Simulation summary

| formula | space group | case | method | net atomic charge of Ca from Bader analysis, lowest-energy state [e] | magnetic moment of the calcium atom in the minimum-energy configuration [Bohr magnetons] | relaxation volume in the lowest-energy state [Å3] | shortest Ca-B distance in the lowest-energy state [Å] | shortest Ca-Hf distance in the lowest-energy state [Å] |
|---|---|---|---|---|---|---|---|---|
| HfB$_2$ (hafnium diboride) | P6/mmm | vacancy-mediated migration of calcium, substitutional on the Hf site, paired with V_Hf | r2SCAN | 1.18 | 0 | 1.6 | 2.53 | 3.14 |